{"compound": "BaSrCd2O2S2", "space_group": "P3m1", "method": "LC-ωPBE", "calculated bandgap energy [eV]": 8.02}
{"compound": "RbNaTeCl6", "space_group": "P312", "system": "uniaxially strained by -1.2% along [1-100]", "method": "DFT (PBEsol)", "calculated bandgap energy [eV]": 3.15}
{"compound": "Ca2RhAl3", "space_group": "R-3m", "method": "DFT (LDA)", "calculated bandgap energy [eV]": 0.00}
{"compound": "Zr4TiCu", "space_group": "P4/mmm", "method": "hybrid DFT (HSE06)", "calculated bandgap energy [eV]": 0.00}